Computed values

beta-Mo2O8RbSm, rubidium on the samarium site by r2SCAN with HSE06 band edges (remark: further charges may be stable) → unpaired electrons outside 4f shells (charge -1) 1, unpaired electrons outside 4f shells (charge -2) 0.00
Aurivillius-phase Bi2CaO9Ta2 (#36), dysprosium at the calcium position by r2SCAN with HSE06 band edges (remark: further charges may be stable) → unpaired electrons outside 4f shells (charge +1) 0.00, unpaired electrons outside 4f shells (charge 0) 1